At the r²SCAN level, Sc5Co8Sn3 in No. 221 shows a shear modulus μ of 80 GPa and an elastic modulus of 195 GPa.